Simulation summary

Compound; Symmetry; Theory; Result; expt.
garnet-type Ca₃Zn₃Te₂O₁₂; -; r2SCAN+rVV10; "ρ 5.16 g/cm3; decomposition energy ΔEd (compound minus competing phases) -57 meV/atom; cohesive energy 4.71 eV atom⁻¹"; -
Ba2 Nb1 O6 Zr1; R3̄, #148; r²SCAN; "ρ 6.07 g/cm3; decomposition energy ΔEd (compound minus competing phases) 98 meV/atom; cohesive energy 6.58 eV atom⁻¹"; -
In17 Mo2 O36 Ru1 W1; P1, #1; r²SCAN; "ρ 7.17 g/cm3; cohesive energy 4.79 eV atom⁻¹"; -
ordered W₀.₅Mo₀.₅Te₂; Pm, #6; vdW-DF-cx; "ρ 8.77 g/cm3; decomposition energy ΔEd (compound minus competing phases) 16 meV/atom"; -
Li2 Mg1 Mo6 Se8; P1, #1; r²SCAN; "ρ 6.11 g/cm3; decomposition energy ΔEd (compound minus competing phases) -7 meV/atom; cohesive energy 4.32 eV atom⁻¹"; -
Ga1 In1 Pd1 Yb1; Pnma, #62; r²SCAN; "ρ 9.49 g/cm3; decomposition energy ΔEd (compound minus competing phases) 7 meV/atom; cohesive energy 3.58 eV atom⁻¹; density of states at the Fermi level 0.79 per eV per atom"; -
Ge1 O1 Sr3; P6₃/mmc, #194; r2SCAN+rVV10; "ρ 4.58 g/cm3; decomposition energy ΔEd (compound minus competing phases) 57 meV/atom; cohesive energy 4.12 eV atom⁻¹"; -
Hf7 N10 Y2; C2/m, #12; r²SCAN; "ρ 10.16 g/cm3; decomposition energy ΔEd (compound minus competing phases) 113 meV/atom; cohesive energy 7.14 eV atom⁻¹; density of states at the Fermi level 0.26 per eV per atom"; -
Ir1 Mg2 Zn1; Fm3̄m, #225; r2SCAN+rVV10; "ρ 8.27 g/cm3; decomposition energy ΔEd (compound minus competing phases) 108 meV/atom; cohesive energy 3.49 eV atom⁻¹; density of states at the Fermi level 0.36 per eV per atom"; -
Ho3 In1 O14 Pb4; R3̄m, #166; r²SCAN; ρ 9.26 g/cm3; -
Cu3 Ta1 Te4; Fmm2, #42; r2SCAN+rVV10; "ρ 7.09 g/cm3; decomposition energy ΔEd (compound minus competing phases) 73 meV/atom; cohesive energy 4.07 eV atom⁻¹"; -
B1 Ru2; P3̄m1, #164; r²SCAN; "ρ 10.29 g/cm3; decomposition energy ΔEd (compound minus competing phases) 335 meV/atom; cohesive energy 6.16 eV atom⁻¹; density of states at the Fermi level 1.12 per eV per atom"; -
Ge; C2/m, #12; r2SCAN+rVV10; "ρ 5.25 g/cm3; decomposition energy ΔEd (compound minus competing phases) 48 meV/atom; cohesive energy 4.01 eV atom⁻¹; density of states at the Fermi level 0.04 per eV per atom"; Ge (phase not stated): density 5.33 g/cm³ (77 K), cohesive energy 375 kJ/mol (standard atomisation enthalpy at 298 K)
K1 Pd1 Sn3; I4mm, #107; r²SCAN; "ρ 6.18 g/cm3; decomposition energy ΔEd (compound minus competing phases) 19 meV/atom; cohesive energy 3.29 eV atom⁻¹; density of states at the Fermi level 0.45 per eV per atom"; -
Cu3 K1 S2; P3̄m1, #164; r²SCAN; "ρ 3.49 g/cm3; decomposition energy ΔEd (compound minus competing phases) -14 meV/atom; cohesive energy 3.67 eV atom⁻¹"; Cu3 K1 S2 (CsAg3S2 type, C2/m): density 4.46 g/cm³ (X-ray density, X-ray diffraction)
Ba5B18; P4/mmm; r2SCAN+rVV10; "ρ 4.34 g/cm3; decomposition energy ΔEd (compound minus competing phases) 53 meV/atom; cohesive energy 5.83 eV atom⁻¹; density of states at the Fermi level 0.09 per eV per atom"; -
In1 K1 La1 Na1 Pb4; P4/mmm, #123; r²SCAN; "ρ 7.78 g/cm3; decomposition energy ΔEd (compound minus competing phases) 72 meV/atom; cohesive energy 2.82 eV atom⁻¹; density of states at the Fermi level 0.49 per eV per atom"; -
La8Ta7SiO31F; P1; r2SCANh; "ρ 7.54 g/cm3; decomposition energy ΔEd (compound minus competing phases) 38 meV/atom"; -
L10 PdZn; -; r²SCAN; "ρ 10.25 g/cm3; decomposition energy ΔEd (compound minus competing phases) -69 meV/atom; cohesive energy 3.38 eV atom⁻¹; density of states at the Fermi level 0.20 per eV per atom"; -
NaLiSr2Th2Cu5Si5; R3m; r2SCAN+rVV10; "ρ 5.77 g/cm3; cohesive energy 4.46 eV atom⁻¹; density of states at the Fermi level 0.215 per eV per atom"; -
B2 C6 Ta7; P3̄m1, #164; revTPSS; "ρ 14.20 g/cm3; density of states at the Fermi level 0.32 per eV per atom"; -
K2Sb4O11; C2/m; r²SCAN; "ρ 4.64 g/cm3; decomposition energy ΔEd (compound minus competing phases) 0 meV/atom; cohesive energy 4.20 eV atom⁻¹"; -
AcRhAsO; P4/nmm; r²SCAN; "ρ 8.93 g/cm3; decomposition energy ΔEd (compound minus competing phases) -116 meV/atom; cohesive energy 5.80 eV atom⁻¹; density of states at the Fermi level 0.31 per eV per atom"; -
As8 Si1 Zr9; R3̄, #148; r²SCAN; "ρ 6.58 g/cm3; decomposition energy ΔEd (compound minus competing phases) 66 meV/atom; cohesive energy 5.61 eV atom⁻¹; density of states at the Fermi level 0.49 per eV per atom"; -